[r2SCAN+rVV10] In₃PO₄ (P6₃): net spin moment = 0.00 μ_B/atom
[r2SCAN] TiCd₂Sb (P4/nmm) (remark: the magnetic order is undecided): net spin moment = 0.20 μ_B/atom
[r2SCAN+rVV10] CaNiGa2 (Cmcm): net spin moment = 0.00 μ_B/atom
[HSE06+D3] carbon diselenide (Cmce): net spin moment = 0.00 μ_B/atom
[r2SCAN] WTe₇O₂₄ (P1̄): net spin moment = 0.00 μ_B/atom
[r2SCAN] FeB-type titanium monosilicide: net spin moment = 0.00 μ_B/atom
[r2SCAN+U] CuNbO₃ (C2/m): net spin moment = 0.00 μ_B/atom
[r2SCAN] Sc₂Tc₃Si (R3̄m): net spin moment = 0.00 μ_B/atom
[r2SCAN+rVV10] ordered Hg₀.₄Zn₀.₆Se (Imm2): net spin moment = 0.00 μ_B/atom
[r2SCAN] lithium metaborate (Pnma): net spin moment = 0.00 μ_B/atom
[r2SCAN+rVV10] In₂SeS₂ (I4₁md): net spin moment = 0.00 μ_B/atom
[PBEsol] MgNi₄Cd₂Sn (P4/mmm): net spin moment = 0.00 μ_B/atom
[r2SCANh] Rb4Hf4Ge3O16 (P-4): net spin moment = 0.00 μ_B/atom
[r2SCAN] V₂CrMnSi (P2₁2₁2₁): net spin moment = 0.00 μ_B/atom
[r2SCANh] ZrZnPN (P3m1): net spin moment = 0.00 μ_B/atom
[r2SCANh] Zn₄ZrTi₃N₈ (Cm): net spin moment = 0.00 μ_B/atom